DFT results

Formula; Symmetry; System; Theory; Result
YAu2Cd; Fm-3m; -; r²SCAN; "mean Bader charge (Y) 1.81 e; mean Bader charge (Au) -1.05 e; mean Bader charge (Cd) 0.29 e"
Mo15Ti; Cmmm; -; r²SCAN; volume 16 Å³ per atom
Rh2VNb5; P-4m2; -; r²SCAN; "mean Bader basin volume (Nb) 15.4 Å³; mean Bader basin volume (V) 12.2 Å³; mean Bader basin volume (Rh) 21.3 Å³"
GaNi6La2Si; C2/m; -; r²SCAN; "mean Bader basin volume (La) 21.7 Å³; mean Bader basin volume (Ni) 14.9 Å³; mean Bader basin volume (Ga) 16.9 Å³; mean Bader basin volume (Si) 15.6 Å³"
La6Ge3I5; C2/m; -; r2SCAN+rVV10; "shear modulus 18.7 GPa; Young's modulus 46.8 GPa; Poisson ratio 0.26; density 5.52 g/cm³; hydrostatic bulk modulus 30.9 GPa; universal anisotropy index 1.3"
Ti2Mn2BaO7; Imm2; -; r2SCAN+U; "elastic constant (C44) 41.4 GPa; elastic constant (C55) 47.9 GPa; elastic constant (C66) 68.9 GPa"
Fe13La3B2; P6/mmm; -; r²SCAN; "resistivity times mean free path along worst axis 22.2 ×10⁻¹⁶ Ω m²; spin polarisation of current 48 %"
AlCr2V2; R-3m; -; r²SCAN; volume 13 Å³ per atom
caesium tetrafluorobromate; Immm; -; r²SCAN; "electrons per atom (filled shells, Cs 5p) 6.0; band centre from the valence band top (filled shells, Cs 5p) -5.69 eV; electrons per atom (filled shells, Br 4p) 3.3; band centre from the valence band top (filled shells, Br 4p) -4.09 eV; electrons per atom (filled shells, F 2p) 5.5; band centre from the valence band top (filled shells, F 2p) -3.06 eV"
Ru2Nb3Ta; Cmmm; 99Ru Mössbauer spectrum; r²SCAN; "isomer shift against Ru metal (Ru) 0.03 mm/s; quadrupole coupling (Ru) 0.34 mm/s; field gradient Vzz (Ru) 4.42 ×10²¹ V/m²; field gradient's asymmetry (Ru) 0.17"
antifluorite sodium polonide; -; -; r2SCAN shifted to the HSE06 gap + SOC; "refractive index at long wavelengths 2.27; electronic permittivity 5.16; refractive index at 589 nm 2.47; onset of direct absorption at 1 per μm 1.37 eV; calculated onset above band gap 0.04 eV; onset of direct absorption at 10 per μm 2.82 eV"
Ga2Hf2Sc; P4/mbm; -; r²SCAN; "log moment slope with log volume 0.81; hydrostatic bulk modulus 115 GPa"
Ga3RhSc3; C2/m; -; r²SCAN; "width of hyperbolic range 0.00 eV; mean interband ε2 from 800 to 2500 nm 37"
K4La3PrS8; R-3m; -; r2SCAN+rVV10; "energy above hull 0.0 meV/atom; density 3.54 g/cm³"
AlCa; Cmcm; -; r²SCAN; "absorption of a small sphere in water (400 to 700 nm) 22 μm²/μm³; absorption of a small sphere in water (700 to 1350 nm) 4.9 μm²/μm³"
Cu3Mg4; I4/mmm; -; r²SCAN; "reflectance (450 nm) 76 %; reflectance (550 nm) 78 %; reflectance (633 nm) 77 %; reflectance (650 nm) 78 %"